Simulation summary

Within r2SCAN+rVV10, P42/nmc-phase ZrO2 whose cation sites are 6.25% Gd and whose O sites are 1.56% vacant, the vacancies compensating the dopant (εxx = εyy = 0% referred to the polar phase's (001) plane, this phase's own lowest-energy orientation, one SQS realization, Zr30Gd2O63) is found to have a Q_Bader(Gd), mean of 2.22 e, a Q_Bader(Zr), mean of 2.69 e and a Q_Bader(O), mean of -1.35 e.